Simulation summary

compound	symmetry	functional	cell parameter a [Å]	length of lattice vector b [Å]	unit cell dimension c [Å]
ordered Sn0.5Ge0.5Te	Pm	r2SCAN	4.551	4.339	12.57